* (101) surface of α-cristobalite SiO₂ with 4.9 Q³ silanols/nm², band of the symmetric Ru-C stretch of CH bonded to two C and Ru (one mode per cell) at the reacting site after the step O-H* + Ru(EtCp)(dmpd) → O-Ru(EtCp)* + Hdmpd (dmpd = 2,4-dimethylpentadienyl), 1.6 nm² cell: r2SCAN+rVV10 (remark: the product may have lower forms; less sure, as it couples to atoms that were held) share of the named motion in the band 54 %